Computed values

Compound, Space group, Case, Method, Lowest ω_opt(Γ) (< 0 if imaginary) [1/cm]
Cd3Hg5S6Se2, P3m1, -, Stillinger-Weber (force field), 22.19
GaAl6N3P4, R3m, -, PET-MAD-S 1.6 (machine-learned potential), 61.16
TiNbZn2, P4/mmm, uniaxial [100] strain of +2%, HSE06, 156.1
Cd2Si, Fm-3m, -, PBEsol, 103.0
MgTiN2, I41/amd, on the lattice of MgTaN2, MACE-MPA-0 (machine-learned potential), -174.7
Cd2Pt3Si, R-3m, -, HISS, -35.89
KNaHgTe2, I-4m2, -, vdW-DF3-opt1, 56.95
MgZn3S2Te2, C2, +1.6% uniaxial strain along [100], HSE06, 69.10
InAl4P3As2, Imm2, (001) plane strained biaxially by -3.6%, GFN1-xTB (tight binding), 45.71
Cs2Al2P2S, C2/m, "+2% (001) biaxial strain, out-of-plane dimension fixed", PET-OMat-S (machine-learned potential), 42.98
Ni2GeSb, P-6m2, -, PET-OMat-S (machine-learned potential), 143.7
In2Al3P5, I-4m2, external pressure of 3 GPa, PBE0, 60.19